DFT results

At the r²SCAN level, rhombohedral BaSrTe2O8 in R-3 (remark: doubtful) shows a hole mass (harmonic mean over directions) of 3.326 m_e. At the r²SCAN level, hexagonal Mg2CaBN3 in P6_3/mmc ((0001) biaxial strain, ε∥ = -1.5%, ε⊥ = 0) shows a mean distance to the nearest neighbour of 1.754 Å, a shortest distance from Mg to its first shell of neighbours of 2.023 Å and a longest distance from Mg to its first shell of neighbours of 2.255 Å. At the MACE-MPA-0 (machine-learned potential) level, FeB-type hafnium monosilicide in Pnma (+0.5% (100) biaxial strain) (remark: without LO-TO splitting) shows a highest zone-center phonon frequency of 348 cm-1. At the GGA-PBEsol level, orthorhombic SiGe in Amm2 (shear strain of +1.5% between the [100] and [001] directions) shows an energy relative to the unstrained cell of 1.014 meV/atom and a shear stress of 1.018 GPa. At the r²SCAN level, AlIn3SnO8 in Cm shows a mean electronic relative permittivity of 3.697 and a long-wavelength refractive index (mean over directions) of 1.923. According to vdW-DF-cx, tetragonal TiMoCo6 in P4/mmm (with the lattice vectors of TiMoRu6) (remark: doubtful) has a density of states within about 0.2 eV of the Fermi level of 1.106 states/eV per atom, a spin polarisation near the Fermi level of -82.99 % and a largest spin moment on one atom of 1.021 μB. According to LDA+SOC, cubic VGe in P2_13 (with the lattice vectors of RuGe) has a density of states within about 0.2 eV of the Fermi level of 0.558 states/eV per atom. According to r²SCAN, cubic CuHf3N4 in Pm-3m has a volume of 11.2 Å³/atom. According to r2SCAN+D3(BJ), trigonal Pt5S3Se5Te2 in P3m1 (remark: without LO-TO splitting) has a highest zone-center phonon frequency of 312 cm-1. According to r²SCAN, hexagonal Zr4MgSiC2 in P-6m2 has a formation energy of -0.71 eV/atom. At the PET-OMat-S (machine-learned potential) level, Ta5V in P4/mmm (+1.5% uniaxial strain along [110]) shows an energy relative to the unstrained cell of 1.109 meV/atom and a uniaxial stress, positive in tension of 1.394 GPa. At the LDA level, rhombohedral Ca2AuO2Cl in R-3m (remark: doubtful: it includes the strain energy of another functional's geometry) shows a formation energy of -2.38 eV/atom. At the rVV10 level, hexagonal CeHCl2 in P6_3/mmc (remark: without LO-TO splitting) shows a highest zone-center phonon frequency of 1109 cm-1. At the r²SCAN level, hexagonal Sc3ZnO in P6_3/m shows a volume of 16.7 Å³/atom. According to GAM, tetragonal HfTaGe in I4/mmm has a volume of 18.2 Å³/atom. At the MACE-MPA-0 (machine-learned potential) level, monoclinic BaBeSnO4 in Cm shows a formation energy of -2.37 eV/atom. At the LDA level, tetragonal Na2TlNbO4 in I-42m shows a volume of 15.5 Å³/atom. According to r2SCAN+D3(BJ), tetragonal Sn4S5 in I4/m (+1.2% (110) biaxial strain) has a density of states within about 0.2 eV of the Fermi level of 0.393 states/eV per atom, an energy relative to the unstrained cell of 2.048 meV/atom and a mean in-plane stress, positive in tension of 1.103 GPa. At the r²SCAN level, YZn3N3 in P63/mmc shows a volume of 12.3 Å³/atom. According to GGA-PBEsol, rhombohedral GeSi8C in R3m (+1.5% (10-10) biaxial strain) has a calculated band gap of 0.00 eV. At the GGA-PBEsol level, monoclinic Sn2GeSi in C2 shows a density of states within about 0.2 eV of the Fermi level of 0.020 states/eV per atom. At the EAM (force field) level, orthorhombic Pd8NiPt in Cmmm shows a transverse speed of sound in a polycrystal of 2.086 km/s and an elastic Debye temperature of 288.0 K. At the PET-OMat-S (machine-learned potential) level, orthorhombic FeSbS in Pmn2_1 shows a lowest optical phonon at the zone centre (negative if imaginary) of 123.1 cm⁻¹. At the HSE level, trigonal BaCaZn2Ag2 in P-3m1 shows a calculated band gap of 0.00 eV. At the PET-OMat-S (machine-learned potential) level, monoclinic K2Li2ZrSe4 in C2/m shows a formation energy of -1.33 eV/atom. According to GGA-PBEsol, cubic CaMnCr4Se8 in F-43m has a lowest optical phonon at the zone centre (negative if imaginary) of 73.22 cm⁻¹. At the LC-ωPBE level, monoclinic Mg2Cd4TeSSe4 in C2/m (-1.5% (001) biaxial strain) (remark: doubtful) shows a calculated smallest direct gap of 4.839 eV. As measured, unstrained In2O3 (cubic bixbyite, Ia-3) has an optical gap of 3.75 eV. At the HSE level, Rh2O3(II)-type diindium trioxide (+4.5% (001) biaxial strain) shows a calculated smallest direct gap of 1.970 eV. At the r²SCAN level, trigonal Pb2SiGe3 in P3m1 shows a lattice constant a of 4.280 Å, a lattice constant c of 10.64 Å, a density of 6.496 g/cm³, a mean distance to the nearest neighbour of 2.589 Å and a mean distance from Ge to its 4 nearest neighbours of 2.619 Å. At the HSE level, hexagonal BaNiZn in P6_3/mmc shows a density of states within about 0.2 eV of the Fermi level of 0.511 states/eV per atom. At the GGA-PBEsol level, orthorhombic NaSrZnBi in Imm2 shows a volume of 28.6 Å³/atom. At the HSE level, epsilon-dititanium nitride in P4_2/mnm shows a density of states within about 0.2 eV of the Fermi level of 0.349 states/eV per atom.